First-principles data

We ran r2SCAN ΔSCF on r2SCAN+rVV10 geometries on a surface Co atom (bonded to 9 Co, and to N of the adsorbate; level with the adsorbate-free surface's top heavy atom; one of 2 alike) beside reacted NF3 (split into N (on Co) and 3 × F (on Co)) on adsorbate-free Co (0001) facet (coverage 1.19 per nm²) (remark: its lab check passed, but had no case like this; its calibration, in a metal, may not carry over; other products may be lower; about the mean of a spin-split line) and found that its Co 2p3/2 XPS peak position on a Fermi-referenced binding-energy scale calibrated with one measured line is 778.60 eV.